1. gas-phase reaction Al(CH3O)I2 → AlI2 + CH3O: r2SCAN+rVV10//PBE0-D3(BJ) (remark: not checked against measurements) molar reaction enthalpy at 298 K 426.5 kJ/mol
2. gas-phase reaction of Ta(N(CH₃)₂)5 with SiH₄ to form Ta(N(CH₃)₂)4(SiH₃) and HN(CH₃)₂: r2SCAN-D4//ωB97X-D3(BJ) (remark: not checked against measurements) ΔH of reaction at 298 K 65.1 kJ/mol
3. the gas-phase reaction SiMe2(OMe)2 + HF → SiMe2F(OMe) + MeOH: ωB97M-V//PBE0-D3(BJ) (remark: not checked against measurements) enthalpy change of the reaction at 298 K -42.3 kJ/mol, free energy change ΔG for the reaction at 298 K, 1 bar -51 kJ/mol, free energy change ΔG for the reaction at 500 K, 1 bar -57 kJ/mol, free energy change ΔG for the reaction at 700 K, 1 bar -63 kJ/mol
4. gas-phase reaction Si(CH3)2(N(CH3)2)2 + cyclo[OSiH2OSiH2OSiH2] → Si(CH3)2(N(CH3)2)(OSiH2OSiH2OSiH2N(CH3)2), second reactant: a molecular model of a siloxane ring of three Si; surface modeled: silica: PBE0-D3(BJ)//ωB97X-D3(BJ) (remark: not checked against measurements) ΔH of reaction at 298 K -56.1 kJ/mol
5. the gas-phase reaction Al(CH3CH(CH2)CH3)I2 → AlI2 + CH3CH(CH2)CH3: ωB97M-V//PBE0-D3(BJ) (remark: not checked against measurements) molar reaction enthalpy at 298 K 326.2 kJ/mol
6. the gas-phase reaction Al(N(CH3)2)2(MeCp) → Al(N(CH3)2)(MeCp) + N(CH3)2: RPBE//PBE0-D3(BJ) (remark: not checked against measurements) molar reaction enthalpy at 298 K 266.9 kJ/mol
7. gas-phase reaction Ru(EtCp)2 → Ru(EtCp) + EtCp: ωB97M(2)//PBE0-D3(BJ) (remark: not checked against measurements; far from the other functionals) molar reaction enthalpy at 298 K 628.7 kJ/mol
8. the gas-phase ligand exchange TiI4 + SiH3N(CH3)2 → Ti(N(CH3)2)I3 + SiH3I: ωB97M-V//ωB97X-D3(BJ) (remark: not checked against measurements) ΔH of reaction at 298 K -15.9 kJ/mol, reaction Gibbs free energy (T = 100 °C, p = 1 bar) -19.9 kJ/mol, reaction Gibbs free energy (T = 200 °C, p = 1 bar) -21.1 kJ/mol, reaction Gibbs free energy (T = 300 °C, p = 1 bar) -22.3 kJ/mol, reaction Gibbs free energy (T = 400 °C, p = 1 bar) -23.6 kJ/mol